compound, space group, case, functional, electronic DOS in a window of about ±0.4 eV centered on the Fermi energy [states/eV per atom]
tetragonal Hf₃Si₂, P4/mbm, "Be replacing Si, 1/12 substitution", r2SCAN+D3(BJ), 0.636
monoclinic Ta₄W₃Mo₄, C2/m, -, HSE12s, 0.463
Y2IrAl3, P63/mmc, "Sc substituting for Y, 1 in 12", r2SCAN, 0.504
orthorhombic La₂Ni₂Ga, Cmmm, -, SOGGA, 0.784